Within optPBE-vdW, aluminum incorporated on the germanium sublattice in Mg<sub>4</sub>Ir<sub>2</sub>GeSi (#187) (1 of 4 replaced) is found to have a substitution energy E<sub>sub</sub> of -0.33 eV.